Simulation summary

[GGA-PBEsol] WVN2 (P-6m2): density of states within about 0.2 eV of the Fermi level = 0.468 states/eV per atom, mean Fermi velocity = 4.521 10⁵ m/s, shear modulus (Hill average) = 242.1 GPa, Young's modulus (Hill average) = 598.1 GPa, elastic constant C11 = 702.0 GPa, elastic constant C12 = 188.7 GPa
[GGA-PBEsol] Ga2Cu (P-3m1): density of states within about 0.2 eV of the Fermi level = 0.263 states/eV per atom, mean Fermi velocity = 10.93 10⁵ m/s, shear modulus (Hill average) = 33.49 GPa, Young's modulus (Hill average) = 89.69 GPa, elastic constant C11 = 111.8 GPa, elastic constant C12 = 76.01 GPa